Calculated properties

Compound	System	Theory	Shortest bond from adsorbate H to surface Zr [Å]	Shortest hydrogen bond (O-H···N, from the surface's H to the acceptor) [Å]	Largest change in Si-N bond length on adsorption [Å]	Largest change in C-N bond length on adsorption [Å]
SiMe3(NMe2) adsorbed on hydroxylated monoclinic ZrO2(001), with 7.5 bridging OH per nm²	coverage 0.93 per nm², intact	r2SCAN+rVV10	2.73	1.69	0.029	0.014